First-principles data

Ni3Pt5Si4 [C2] was studied in HSE (remark: doubtful: it includes the strain energy of another functional's geometry), where its energy relative to the I-42m ordering with 75% unlike pairs equals 20.39 meV per atom.